Calculated properties

[PBE0-D3(BJ)] gaseous BHF2: d_B-H (central atom-ligand bond) = 1.190 Å, d_B-F (central atom-ligand bond) = 1.313 Å, intrinsic atomic orbital partial charge on the central boron = 0.71 e, QTAIM charge on the central B = 2.28 e
[PBE0-D3(BJ)] gaseous BH3(NHMe2): d_B-H (central atom-ligand bond) = 1.215 Å, d_B-N (central atom-ligand bond) = 1.623 Å, intrinsic atomic orbital partial charge on the central boron = -0.42 e, QTAIM charge on the central B = 1.84 e
[ωB97X-D3(BJ)] gaseous BH(NH2)2, name: diaminoborane: center-to-ligand B-H separation = 1.200 Å, center-to-ligand B-N separation = 1.415 Å, H–B–N angle = 119 degrees, N–B–N valence angle = 123 degrees
[ωB97X-D3(BJ)] exchange reaction RhCl3(g) + BH3(g) → RhHCl2(g) + BH2Cl(g): separation between the B and H atoms of the second reactant's reacting bond = 1.20 Å, Mayer's bond order for the reacting boron-hydrogen bond in the second-listed reactant = 0.98, net atomic charge of B in the second reactant from Hirshfeld analysis = 0.18 e
[ωB97X-D3(BJ)] WO2Cl2 + BH3 → WH(O)(BH2O)Cl2 (addition, gas phase): r(B···H) in the product (cleaved bond) = 2.95 Å, BO_Mayer(B–H) of the broken bond in the product = 0.00, distance between the newly bonded W and H atoms in the product = 1.70 Å, MBO of the newly formed W–H bond in the product = 0.94, distance between the newly bonded B and O atoms in the product = 1.36 Å, MBO of the newly formed B–O bond in the product = 1.09
[ωB97X-D3(BJ)] gaseous BH(PH3)⁻, doublet, anion of: hydrido(phosphine)boron: center-to-ligand B-H separation = 1.218 Å, B–P interatomic distance = 1.835 Å, H–B–P angle = 112 degrees
[ωB97X-D3(BJ)] gaseous BHMe, name: hydrido(methyl)boron: center-to-ligand B-H separation = 1.198 Å, B–C interatomic distance = 1.546 Å, C–B–H angle = 128 degrees
[ωB97X-D3(BJ)] intermediate in the gas-phase addition of BH3 to WO2Cl2 to form WH(O)(BH2O)Cl2, in the singlet state, with the new bonds and those yet to be cleaved: r_B–H (bond cleaved in the reaction) = 1.39 Å, B-H Mayer bond order (bond broken by the reaction) = 0.42, r_W–H (bond formed during the reaction) = 1.84 Å, Mayer bond order of the new W–H bond made by the reaction = 0.52, r_B–O (bond formed during the reaction) = 1.49 Å, Mayer bond order of the new B–O bond made by the reaction = 0.77
[ωB97X-D3(BJ)] gaseous BH(AsH3), name: (arsine)hydridoboron (remark: a ground state's spin is unsure; a species has a lower, rearranged form; the neutral has a lower form): center-to-ligand B-H separation = 1.189 Å, B–As interatomic distance = 1.932 Å, As–B–H angle = 128 degrees
[ωB97X-D3(BJ)] gaseous BH2(NHtBu)⁺, doublet, cation of: (tert-butylamino)borane: center-to-ligand B-H separation = 1.194 Å, B–N interatomic distance = 1.465 Å, H–B–H valence angle = 125 degrees, H-B-N bond angle (min.) = 117 degrees, largest H–B–N bond angle = 118 degrees
[ωB97X-D3(BJ)] gaseous BHI2⁺, doublet, rearranged, cation of: diiodoborane: B–H interatomic distance = 1.177 Å, shortest B–I interatomic distance = 2.096 Å
[ωB97X-D3(BJ)] gaseous BHF⁻, singlet, anion of: fluorohydridoboron: B–H interatomic distance = 1.275 Å, B–F interatomic distance = 1.393 Å, F–B–H angle = 104 degrees
[ωB97X-D3(BJ)] gaseous BH(OH2), name: aquahydridoboron (remark: a structure keeps a stray imaginary mode; the neutral has a lower form): center-to-ligand B-H separation = 1.231 Å, B–O interatomic distance = 1.632 Å, H–B–O angle = 96 degrees
[PBE0-D3(BJ)] gaseous BH2(NMe2): d_B-H (central atom-ligand bond) = 1.197 Å, d_B-N (central atom-ligand bond) = 1.384 Å, intrinsic atomic orbital partial charge on the central boron = -0.04 e, QTAIM charge on the central B = 1.97 e
[PBE0-D3(BJ)] gaseous BH2Me: d_B-H (central atom-ligand bond) = 1.198 Å, d_B-C (central atom-ligand bond) = 1.548 Å, intrinsic atomic orbital partial charge on the central boron = 0.08 e, QTAIM charge on the central B = 1.94 e
[PBE0-D3(BJ)] gaseous BH2N(C(CH3)(NCH(CH3)2))(CH(CH3)2): d(B-H) = 1.21 Å, d(B-N) = 1.59 Å, minimum C-N distance = 1.320 Å, length of the longest C-N bond = 1.44 Å, smallest C-C internuclear separation = 1.480 Å, r_max(C–C) = 1.52 Å